Computed values

## diamond cubic Si (Fd-3m), interstitial C next to interstitial H, charge +1, Cs symmetry, local vibrational mode: the highest of 7, mainly a stretch of C-H
DFT (r2SCAN) results
harmonic vibrational frequency: 2956 cm⁻¹
vibrational wavenumber in the harmonic approximation using a cell with 64 sites and a single k point: 2983 cm⁻¹
harmonic vibrational frequency of the deuterated defect (H → D): 2167 cm⁻¹
harmonic frequency with ¹³C substituted for ¹²C at the defect C atom: 2947 cm⁻¹

## amorphous SiO2 with 4.1 OH per nm², band of the rock of CH3 bonded to Si (the 2nd highest in wavenumber of 3 such; one mode per cell) at the reacting site after the step O-H* + SiMe3(NMe2) → O-SiMe2(NMe2)* + CH4, 1.5 nm² cell
r²SCAN+rVV10 results
remark: such values missed their lab check in r2SCAN+rVV10; one small patch, and a learned potential made the glass; noisy force constants; the product may have lower forms
harmonic frequency: 753 cm⁻¹
ω_harm (D in place of H): 582 cm⁻¹